Calculations on the Mg2AsI(11-20) surface in #160 (11.2-Å-thick slab) with PBE+D3 (remark: doubtful: it includes the strain energy of another functional's geometry) yield a surface energy of 0.43 J/m².

With r2SCAN meta-GGA, we obtain for the IrPd2NiSi2(11-20) surface in #156 (7.9-Å-thick slab) (remark: doubtful: it includes the strain energy of another functional's geometry) a surface energy of 1.82 J/m².